Computed values

Q: What does rev-vdW-DF2 give for the reaction NH3* + O* → NH2* + OH* on Ru(0001) precovered with 11.8 O per nm² (1.02 nm² cell)?
A: The N-H distance in the transition state (breaking bond) is 2.00 Å, the H-O distance in the transition state (forming bond) is 0.99 Å, the magnitude of the transition state's imaginary frequency (rigid slab) is 212 cm-1, the net Bader charge on the adsorbate in the transition state is -0.63 e and the zero-point correction to the forward barrier is -0.08 eV.

Task: estimate the rev-vdW-DF2 result for NH₂NH(a) → NHNH(a) + H(a) on the Mo(110) facet.
Answer: N-H distance in the transition state (breaking bond) 1.45 Å, magnitude of the transition state's imaginary frequency (rigid slab) 1213 cm-1, net Bader charge on the adsorbate in the transition state -0.83 e and zero-point correction to the forward barrier -0.23 eV

Task: estimate the rev-vdW-DF2 result for the Langmuir–Hinshelwood reaction NH₃* + I* → NH₂* + HI* on the Si termination of IrSi(011) (axis convention b < a < c).
Answer: N-H distance in the transition state (breaking bond) 2.50 Å, H-I distance in the transition state (forming bond) 1.65 Å, magnitude of the transition state's imaginary frequency (rigid slab) 318 cm-1, net Bader charge on the adsorbate in the transition state -0.60 e and zero-point correction to the forward barrier -0.21 eV

Q: What does rev-vdW-DF2 give for the reaction MoO(NH3)Cl* → MoO(NH2)Cl* + H* on Mo/N-terminated β-Mo2N(001)?
A: The N-H distance in the transition state (breaking bond) is 1.33 Å, the magnitude of the transition state's imaginary frequency (rigid slab) is 1154 cm-1, the net Bader charge on the adsorbate in the transition state is -0.89 e and the zero-point correction to the forward barrier is -0.18 eV.

Task: estimate the rev-vdW-DF2 result for the surface step NH₃* + O* → NH₂* + OH* on the (211) face of iridium (remark: the barrier may be too low, as DFT didn't follow the whole path).
Answer: N-H distance in the transition state (breaking bond) 1.47 Å, H-O distance in the transition state (forming bond) 1.09 Å, magnitude of the transition state's imaginary frequency (rigid slab) 291 cm-1, net Bader charge on the adsorbate in the transition state -0.59 e and zero-point correction to the forward barrier -0.13 eV

Task: estimate the rev-vdW-DF2 result for the elementary step NH₃* + F* → NH₂* + HF* on Co/Si-terminated CoSi(100).
Answer: N-H distance in the transition state (breaking bond) 1.91 Å, H-F distance in the transition state (forming bond) 0.96 Å, magnitude of the transition state's imaginary frequency (rigid slab) 125 cm-1, net Bader charge on the adsorbate in the transition state -0.70 e and zero-point correction to the forward barrier -0.09 eV

Q: What does rev-vdW-DF2 give for the reaction CNH* → CN* + H* on Si-terminated hexagonal MoSi2(10-11)?
A: The N-H distance in the transition state (breaking bond) is 1.52 Å, the magnitude of the transition state's imaginary frequency (rigid slab) is 1247 cm-1, the net Bader charge on the adsorbate in the transition state is -2.38 e and the zero-point correction to the forward barrier is -0.22 eV.

Task: estimate the rev-vdW-DF2 result for the adsorbed-state conversion of Ti(NH₂)Cl₃ into Ti(HCl)(NH)Cl₂ on (100)-oriented TiN with nitrogen/titanium surface termination.
Answer: N-H distance in the transition state (breaking bond) 2.45 Å, Cl-H distance in the transition state (forming bond) 1.30 Å, magnitude of the transition state's imaginary frequency (rigid slab) 190 cm-1, net Bader charge on the adsorbate in the transition state -0.54 e and zero-point correction to the forward barrier -0.18 eV

Task: estimate the rev-vdW-DF2 result for the elementary step CHNH* + * → HCN* + H* on C54-TiSi₂(111) with Si termination.
Answer: N-H distance in the transition state (breaking bond) 1.61 Å, magnitude of the transition state's imaginary frequency (rigid slab) 605 cm-1, net Bader charge on the adsorbate in the transition state -2.08 e and zero-point correction to the forward barrier -0.20 eV

Q: What does rev-vdW-DF2 give for the reaction Hf(N(CH3)2)(NH3)* → Hf(HN(CH3)2)(NH2)* on Hf/N-terminated HfN(100) (remark: the program warned about an electronic state; further bonds break past the saddle)?
A: The N-H distance in the transition state (breaking bond) is 1.27 Å, the N-H distance in the transition state (forming bond) is 1.37 Å, the magnitude of the transition state's imaginary frequency (rigid slab) is 1110 cm-1, the net Bader charge on the adsorbate in the transition state is -0.10 e and the zero-point correction to the forward barrier is -0.10 eV.

Q: What does rev-vdW-DF2 give for CH₃NH₂(ads) → CH₃NH(ads) + H(ads) on Si-terminated TaSi₂(101̄2)?
A: The N-H distance in the transition state (breaking bond) is 1.58 Å, the magnitude of the transition state's imaginary frequency (rigid slab) is 1034 cm-1, the net Bader charge on the adsorbate in the transition state is -0.69 e and the zero-point correction to the forward barrier is -0.23 eV.

Task: estimate the rev-vdW-DF2 result for NH₂N(a) → NHN(a) + H(a) on the Rh(111) facet.
Answer: N-H distance in the transition state (breaking bond) 1.42 Å, magnitude of the transition state's imaginary frequency (rigid slab) 1278 cm-1, net Bader charge on the adsorbate in the transition state -0.39 e and zero-point correction to the forward barrier -0.24 eV

Q: What does rev-vdW-DF2 give for CNH₂(ads) → CNH(ads) + H(ads) on Si-terminated CoSi₂(111)?
A: The N-H distance in the transition state (breaking bond) is 1.52 Å, the magnitude of the transition state's imaginary frequency (rigid slab) is 1219 cm-1, the net Bader charge on the adsorbate in the transition state is -0.95 e and the zero-point correction to the forward barrier is -0.21 eV.

Task: estimate the rev-vdW-DF2 result for the reaction Ta(NH3)Cp(CO)* → Ta(NH2)Cp(CO)* + H* on N-terminated ε-TaN(10-11) (remark: the barrier may be far too high, as the path may not begin at the reactant's lowest pose).
Answer: N-H distance in the transition state (breaking bond) 1.45 Å, magnitude of the transition state's imaginary frequency (rigid slab) 1264 cm-1, net Bader charge on the adsorbate in the transition state -0.93 e and zero-point correction to the forward barrier -0.17 eV

Task: estimate the rev-vdW-DF2 result for NH₂CH₂CH₂NH₂(a) → NH₂CH₂CH₂NH(a) + H(a) on NiAl(110)-Al/Ni.
Answer: N-H distance in the transition state (breaking bond) 1.61 Å, magnitude of the transition state's imaginary frequency (rigid slab) 483 cm-1, net Bader charge on the adsorbate in the transition state -0.64 e and zero-point correction to the forward barrier -0.23 eV

Task: estimate the rev-vdW-DF2 result for CHNH₂(a) → CHNH(a) + H(a) on the Ni(111) facet.
Answer: N-H distance in the transition state (breaking bond) 1.42 Å, magnitude of the transition state's imaginary frequency (rigid slab) 1287 cm-1, net Bader charge on the adsorbate in the transition state -0.28 e and zero-point correction to the forward barrier -0.23 eV